[GGA-PBE] orthorhombic Ga3AlAs4 (space group Amm2), under an applied pressure of 2 GPa: mh* (harmonic average over directions) = 0.103 m_e
[r²SCAN] monoclinic PbGeSiO6 (space group P2): mh* (harmonic average over directions) = 2.929 m_e